According to r²SCAN on HSE06 geometries, Al on Si's site next to interstitial H in 4H-SiC in P63mc (4H polytype, charge -1, spin 1/2, on the quasi-cubic site of Si, about Cs symmetry, nucleus: C with 4 Si at 1.88 to 1.91 Å, 2.3 Å from the atom with the most spin) (remark: this charge is never the stable one; in a test radical the isotropic part was over 25% off the all-electron value) has an isotropic ¹³C hyperfine coupling a of 19.8 MHz and an axial ¹³C hyperfine coupling b (A∥ = a + 2b) of 4.00 MHz.